Simulation summary

PbPd5 (P-3m1) was studied in r2SCAN, where its mean atomic volume equals 16.2 Å3/atom.

Within r2SCAN, BiAl2Ti4 (Fmmm) is found to have a Wulff shape elongation of 1.03, an equilibrium crystal shape (ECS) flatness of 1.25, a surface area fraction of the dominant form on the equilibrium crystal shape of 29 %, a surface energy weighted by Wulff facet area fractions of 1.29 J m⁻², a formation energy of a 5 nm nanoparticle of -0.013 eV per atom and a sphericity Ψ of the equilibrium particle shape of 0.94.

Within r2SCAN, Zr2B2Cl (P6_3/mmc) is found to have a D_calc of 5.80 g cm⁻³, an energy relative to competing phases of 228 meV/atom, a cohesive energy per atom of 6.07 eV per atom and an electronic DOS g(EF) of 0.44 per eV per atom.

In2Mg2Se5 (R3m) was studied in r2SCAN+rVV10, where its E_exfol equals 36.5 meV Å⁻² and its exfoliation energy E_exf (dispersion term omitted) equals 22.4 meV Å⁻².

Al3CuP2Se2 (P-4m2) was studied in HSE06, where its computed energy gap equals 1.92 eV.

Bi3O4F (I23) was studied in HSE06, where its computed minimum vertical gap between the valence and conduction bands equals 4.15 eV.

Within r2SCAN+rVV10, Ru4Ta5KSe2 (P4/mmm) (remark: the magnetic order is undecided) is found to have a magnetic moment of 0.02 Bohr magnetons per atom.

CrTe2 (P-3m1) was studied in r2SCAN+rVV10 (remark: the magnetic order is undecided), where its largest atom-resolved magnetic moment equals 3.15 μ_B, its magnetisation μ0M equals 0.00 T, its magnitude of the spin polarization at the Fermi level equals 0.00 % and its energy of the lowest non-ferromagnetic order relative to the ferromagnetic state equals -21 meV per magnetic atom. As measured, CrTe2 (1T, P-3m1) has a saturation moment per atom of 1 μB (film, 5 K, approximate, 7 monolayers thick, MBE-grown, XMCD).